DFT results

With DD-PBE0 on HSE06 geometries, we obtain for the Fe_{Ga}-Li_{i} complex in wurtzite gallium(III) nitride in P6_3mc (charge 0, spin 2, about Cs symmetry, nucleus: Ga with 4 N at 1.92 to 1.95 Å, 3.01 Å from the atom with the most spin) (remark: the isotropic part lacks core polarization) an isotropic hyperfine parameter a(⁶⁹Ga) of 8.84 MHz and a ⁶⁹Ga anisotropic hyperfine parameter b (A∥ = a + 2b) of 0.80 MHz.
With HSE06, we obtain for the Ga_{Hf}-La_{Hf} complex in HZO in Pc (polar orthorhombic phase, Hf and Zr in alternate (001) planes, charge -1, spin 1/2, about C1 symmetry, nucleus: Ga with 4 O at 1.88 to 1.93 Å, part of the defect, 2.81 Å from the atom with the most spin) (remark: this charge is never the stable one; the isotropic part lacks core polarization) an isotropic hyperfine parameter a(⁶⁹Ga) of -39.7 MHz and a ⁶⁹Ga anisotropic hyperfine parameter b (A∥ = a + 2b) of -0.74 MHz.
With r2SCAN on HSE06 geometries, we obtain for Ga on Sn's site next to Ga on Sn's site in rutile SnO2 in P42/mnm (charge -1, spin 1/2, about Cs symmetry, nucleus: Ga with 6 O at 1.92 to 2.17 Å, part of the defect, 2.17 Å from the atom with the most spin) (remark: the isotropic part lacks core polarization; in a test radical the isotropic part was over 25% off the all-electron value) an isotropic hyperfine parameter a(⁶⁹Ga) of -35.5 MHz and a ⁶⁹Ga anisotropic hyperfine parameter b (A∥ = a + 2b) of -0.53 MHz.
Calculations on the Ga_{As}-Ga_{As} complex in zinc-blende gallium(III) arsenide in F-43m (charge 0, spin 1, about Cs symmetry, nucleus: Ga with 4 Ga at 2.40 to 2.57 Å, part of the defect and with the most spin, mean of 2 alike) with DD-PBE0 on HSE06 geometries (remark: the ground state is unsure; the isotropic part lacks core polarization) yield an isotropic hyperfine parameter a(⁶⁹Ga) of -31.6 MHz and a ⁶⁹Ga anisotropic hyperfine parameter b (A∥ = a + 2b) of 35.8 MHz.
Calculations on C on O's site next to C on O's site in β-Ga2O3 in C2/m (charge +1, spin 1/2, on the O site with 3 Ga at a mean 1.91 Å and the O site with 3 Ga at a mean 1.91 Å, about Ci symmetry, nucleus: Ga with 5 O at 1.94 to 2.11 Å and 1 C at 2.13 Å, 2.13 Å from the atom with the most spin, mean of 2 alike) with r2SCAN on HSE06 geometries (remark: the isotropic part lacks core polarization; in a test radical the isotropic part was over 25% off the all-electron value) yield an isotropic hyperfine parameter a(⁶⁹Ga) of 621 MHz and a ⁶⁹Ga anisotropic hyperfine parameter b (A∥ = a + 2b) of 24.9 MHz.
With r2SCAN on HSE06 geometries, we obtain for the O_{P}-H_{i} complex in zinc-blende gallium(III) phosphide (charge +1, spin 1/2, about Cs symmetry, nucleus: Ga with 4 P at 2.35 to 2.36 Å, 3.73 Å from the atom with the most spin, mean of 2 alike) (remark: this charge is never the stable one; the isotropic part lacks core polarization; in a test radical the isotropic part was over 25% off the all-electron value) an isotropic hyperfine parameter a(⁶⁹Ga) of 72.1 MHz and a ⁶⁹Ga anisotropic hyperfine parameter b (A∥ = a + 2b) of 5.32 MHz.
Calculations on Ga on Zr's site next to a vacancy of O in monoclinic ZrO2 in P21/c (charge +2, spin 1/2, on the O site with 3 Zr at a mean 2.09 Å, about C1 symmetry, nucleus: Ga with 5 O at 1.92 to 2.03 Å, part of the defect, 1.97 Å from the atom with the most spin) with DD-PBE0 on HSE06 geometries (remark: the isotropic part lacks core polarization) yield an isotropic hyperfine parameter a(⁶⁹Ga) of -79.8 MHz and a ⁶⁹Ga anisotropic hyperfine parameter b (A∥ = a + 2b) of 0.74 MHz.
With HSE06, we obtain for Ga on Ti's site next to a vacancy of O in rutile TiO2 in P42/mnm (charge +2, spin 1/2, about C1 symmetry, nucleus: Ga with 5 O at 1.84 to 2.02 Å, part of the defect, 2.02 Å from the atom with the most spin) (remark: the isotropic part lacks core polarization) an isotropic hyperfine parameter a(⁶⁹Ga) of -59.6 MHz and a ⁶⁹Ga anisotropic hyperfine parameter b (A∥ = a + 2b) of -1.76 MHz.
With DD-PBE0 on HSE06 geometries, we obtain for W_{In} in IGZO in P2/m (Ga and Zn ordered in rows, charge +1, spin 1, on the In site with 6 O at a mean 2.19 Å, about C2h symmetry, nucleus: Ga with 5 O at 1.86 to 2.16 Å, 3.61 Å from the atom with the most spin, mean of 2 alike) (remark: sensitive to the k-mesh; rough, as it's sensitive to the k-mesh; the isotropic part lacks core polarization) an isotropic hyperfine parameter a(⁶⁹Ga) of 15.2 MHz and a ⁶⁹Ga anisotropic hyperfine parameter b (A∥ = a + 2b) of 0.73 MHz.